formula, symmetry, case, functional, remark, result
monoclinic PtNb2S4Se2, C2/m, under biaxial strain of +2.4% in the (010) plane, rev-vdW-DF2, -, computed energy gap 0.0 eV
tetragonal La2Zn5Ga3 intermetallic, P-4m2, -, HSE06, without LO-TO splitting, maximum zone-center phonon frequency (no LO-TO splitting) 215 cm^-1
monoclinic CsCrSb2S7, C2, spin spiral with a rotation angle of 120°, r²SCAN, -, largest single-site spin moment (m_max) 2.763 μB; total energy with respect to the solution started from parallel spins 0.219 meV per Cr atom
cubic perovskite AgNiF3, Pm-3m, -, mBJ, -, largest single-site spin moment (m_max) 1.834 μB
GeCl2F2, Fdd2, -, GW (G0W0@HSE06), -, computed energy gap 9.0 eV
trigonal Ti4S2Se5Te, P3m1, -, r2SCAN+D3(BJ), -, R at 589 nm 38.92 %; real part of the complex refractive index at 589 nm 2.474; k at 589 nm 2.033; real part of the complex refractive index at 193 nm 1.264; k at 193 nm 1.696
TiWS3Se, P3m1, on the lattice of NbWS3Se, sX-LDA, -, computed energy gap 0.0 eV
triclinic Ru2PdNiSiGe3, P1, "P1 ordering, 17% unlike pairs", PET-OMat-S (machine-learned potential), -, enthalpy of formation -0.4 eV/atom